CeCmV2O8 (I-4m2) by r2SCAN+U → electron effective mass m* 1.00 mₑ
LaPd2Si2 (I4/mmm) by DFT-r2SCAN → DOS at EF 0.46 per eV per atom
Sc2SeO6 (P321) by DFT-r2SCAN → elastic constant C11 276 GPa, elastic constant C12 122 GPa, elastic constant C13 131 GPa, elastic constant C33 251 GPa, elastic constant C44 77.0 GPa, elastic constant C14 -0.8 GPa
W6Mn7 (R-3m) by DFT-r2SCAN → magnetic moment 0.0 μB per atom
LiMgBrCl2 (P21/m) by r2SCAN+rVV10 shifted to the HSE06 gap → n(589 nm) for E ⊥ bc 1.75, real part of the refractive index for E ∥ c at 589 nm 1.78, RI at 589 nm (along b) 1.78
Hf6RhSn2 (P-62m) by DFT-r2SCAN → formation enthalpy -0.5 eV per atom
CrRh6Zn (P4/mmm) by DFT-r2SCAN → formation enthalpy -0.2 eV per atom
ScZr2Sb2 (P4/mbm) by DFT-r2SCAN (remark: metallic, and in good metals electrons carry most of the heat) → B/G 1.66, longitudinal elastic wave velocity (vl) 5.15 km s⁻¹, speed of sound (transverse waves) 2.98 km s⁻¹, average sound velocity 3.31 km s⁻¹, Debye temperature TD 346 K, minimal lattice thermal conductivity (k_min) 0.76 W/m-K
IrCu5Al6 (Immm) by DFT-r2SCAN → volume 13 Å^3/atom
RbNaTcF6 (P-31c) by DFT-r2SCAN → magnetic moment 0.3 μB per atom
RbTlAgCl6 (C2) by r2SCAN+rVV10 → conduction-band effective mass at 5° from [101] 9.7 mₑ, me* along b 11 mₑ, conduction-band effective mass at 6° from [10−1] 49 mₑ
HfZrCo (Fmmm) by DFT-r2SCAN → Hf 5d contribution to N(EF) in states per eV per Hf atom 0.70, Zr 4d contribution to N(EF) in states per eV per Zr atom 0.70, Co 3d contribution to N(EF) in states per eV per Co atom 0.49
BaNiGa (C2/m) by r2SCAN+rVV10 → elastic constant C44 4.3 GPa, elastic constant C55 10.2 GPa, elastic constant C66 3.8 GPa, elastic constant C15 -3.6 GPa, elastic constant C25 1.5 GPa, elastic constant C35 0.0 GPa
C5H5AgO4 (C2/c) by r2SCAN + SOC → magnitude of the valence-band spin splitting 0.00 meV, linear-in-k valence-band spin-splitting parameter 0.00 eV Å, energy separation of the spin-split conduction bands 0.00 meV, spin-splitting parameter α of the conduction band 0.00 eV Å
Nd2As4O9 (P-1) by DFT-r2SCAN → average net Bader charge per Nd atom 2.31 e, average net Bader charge per As atom 1.76 e, average net Bader charge per O atom -1.30 e
C2H8N6NiS2 (P21/c) by r2SCAN+rVV10 → E_above_hull 165 meV/atom, cohesive energy per atom 4.02 eV per atom, crystal density 2.15 g/cc
CaAg3O4 (Pm-3n) by DFT-r2SCAN → shortest Ag–O distance 2.11 Å, shortest Ca–O distance 2.59 Å
Ag2CdSiSeS3 (Cm) by GW (G₀W₀@r2SCAN) → calculated band gap Eg 2.0 eV
HfRuSi (P-62m) by DFT-r2SCAN → unscreened Drude plasma frequency ħω_p 4.14 eV, unscreened plasma energy (minimum over polarisation directions) 2.10 eV, position of the lowest plasmon resonance 20.86 eV, fraction of incident sunlight absorbed by an opaque specimen 46 %, visible light transmission (VLT) through a 10 nm film 19 %, hyperbolic bandwidth 0.68 eV
Sc8Ni2Pt (C2/m) by DFT-r2SCAN → DOS(EF) (with SOC) 0.67 per eV per atom, cohesive energy per atom with spin-orbit coupling (SOC) 4.68 eV per atom
BiCuO(AsO4) (P-1) by DFT-r2SCAN → elastic constant C24 10.6 GPa, elastic constant C25 2.7 GPa, elastic constant C26 -38.3 GPa, elastic constant C34 11.8 GPa, elastic constant C35 24.7 GPa, elastic constant C36 17.2 GPa
CoFeCrO4 (P4122) by r2SCAN+U → saturation magnetic polarisation Js 0.31 T [experimental value: CoFeCrO4 (spinel, Fd-3m): saturation moment per atom = 0.143 μB (4 K)]
NiPd2Cu (P4/mmm) by DFT-r2SCAN → small-sphere absorption in water over the 400–700 nm range 18 μm²/μm³, small-sphere absorption in water over the 700–1350 nm range 3.9 μm²/μm³
YPd2Ge (Pnma) by DFT-r2SCAN → unscreened Drude plasma frequency ħω_p 2.38 eV, unscreened plasma energy (minimum over polarisation directions) 1.94 eV, position of the lowest plasmon resonance 13.24 eV, fraction of incident sunlight absorbed by an opaque specimen 46 %, visible light transmission (VLT) through a 10 nm film 24 %, hyperbolic bandwidth 0.00 eV